Computed values

DFT (PBEsol) gives Zr2ZnIn (100) in I4/mmm (slab thickness = 4.3 Å) a γ_surf of 1.6 J/m2.
HISS gives anti-PbCl2-type dirubidium telluride (010) (slab thickness = 5.5 Å) a computed minimum vertical band gap of 2.249 eV.